First-principles data

Task: estimate the GFN1-xTB (tight binding) result for WMo3Se8 (Pmm2) (+1.2% shear strain between [100] and [010]) (remark: doubtful).
Answer: me* 1.11 mₑ

Q: What does SevenNet-0 (machine-learned potential) give for WMn3Co4P4 (Pm) (+0.75% biaxial strain in the (100) plane)?
A: The volume is 12 Å³ per atom.

Q: What does r2SCAN give for ordered PtPdGe0.5Si0.5 (Cm) ([010] axis strained uniaxially by -1.2%)?
A: The first-shell Pd bond distance (max.) is 3.160 angstrom and the mean lateral strain ε_lat is 0.521 %.

Q: What does LDA give for dicobalt arsenide (P4/nmm)?
A: The electronic density of states near the Fermi level (within about 0.2 eV) is 1.360 states/eV per atom, the near-EF spin polarization is -45.95 % and the largest on-site spin moment is 0.438 μ_B.

Q: What does rVV10 give for SnReS3Se (P3m1)?
A: The volume is 22 Å³ per atom.

Task: estimate the r2SCAN result for ordered Cd0.25Hg0.25Zn0.5S (P3m1) (+3% isotropic strain within the (0001) plane).
Answer: εzz (z normal to the (0001) plane) -2.107 %

Task: estimate the GFN1-xTB (tight binding) result for AlGa5P6 (Cm) (+1% isotropic strain within the (100) plane).
Answer: volume 23 Å³ per atom

Task: estimate the Stillinger-Weber (force field) result for ordered Cd0.2Zn0.8S (I-4m2) (+3% isotropic strain within the (110) plane).
Answer: volume 21 Å³ per atom

Task: estimate the PBEsol result for an atomically thin sheet of SnSSe.
Answer: calculated minimum vertical band gap 1.374 eV

Q: What does LDA give for η2-AlCu (C2/m) ([001] axis strained uniaxially by +1.2%)?
A: The calculated Eg is 0.0 eV.
When unstrained AlCu (C2/m) is measured, the band gap is 0 eV (metallic, no gap).

Q: What does revPBE give for TiAl3-type VPd3 (+2.4% isotropic strain within the (001) plane)?
A: The net magnetic moment μ is 0.2 μB per atom.

Task: estimate the r2SCAN result for lanthanum tantalate (Cmmm).
Answer: me* 0.81 mₑ

Q: What does SevenNet-l3i5+D3(BJ) (machine-learned potential) give for Y6TaNbO14 (C2/m) (+1.5% biaxial strain in the (010) plane, other dimensions held)?
A: The E(ε) − E(0) is 7.452 meV atom⁻¹ and the average in-plane stress (tensile positive) is 5.754 GPa.

Task: estimate the PBEsol result for PbSnO2Te (I4mm) (with the lattice vectors of PbSnO2Se).
Answer: electronic density of states near the Fermi level (within about 0.2 eV) 0.342 states/eV per atom

Task: estimate the RPBE result for Zr2Ni (I4/mcm).
Answer: electronic density of states near the Fermi level (within about 0.2 eV) 1.023 states/eV per atom

Q: What does PBE give for Ba3HfSn2O9 (P4/mmm)?
A: The volume is 15 Å³ per atom.

Task: estimate the GFN1-xTB (tight binding) result for ordered In0.625Ga0.375N (P-4).
Answer: elastic stiffness coefficient c44 46.80 GPa

Task: estimate the PBEsol result for aluminum diboride (P6/mmm) (-3% isotropic strain within the (0001) plane).
Answer: εzz (z normal to the (0001) plane) 0.657 %

Task: estimate the LDA result for BiSbSTe2 (R3m) (+2.4% biaxial strain in (0001), no Poisson relaxation).
Answer: hole effective mass mh* harmonically averaged over directions 0.307 mₑ

Task: estimate the PBE result for BAl7N8 (Pm).
Answer: volume 10 Å³ per atom

Q: What does PBEsol give for TaCd3 (Pm-3m) (+1% isotropic strain within the (001) plane)?
A: The electronic density of states near the Fermi level (within about 0.2 eV) is 0.356 states/eV per atom, the mean Fermi velocity ⟨vF⟩ is 5.389 10⁵ m/s, the E(ε) − E(0) is 1.704 meV atom⁻¹ and the average in-plane stress (tensile positive) is 1.503 GPa.

Task: estimate the PET-OMAD-S+D3(BJ) (machine-learned potential) result for ordered Mg0.75Zn0.25S (Pm-3m) (-2.25% isotropic strain within the (001) plane).
Answer: volume 16 Å³ per atom

Q: What does PBEsol give for ordered Cd0.5Zn0.5Se (P3m1) ([1-100] axis strained uniaxially by -1%)?
A: The mean lateral strain ε_lat is 0.327 %.

Task: estimate the PBEsol result for hexagonal diamond silicon (P6_3/mmc) ([0001] axis strained uniaxially by +0.8%).
Answer: lowest zone-center optical phonon frequency (negative if imaginary) 97.83 1/cm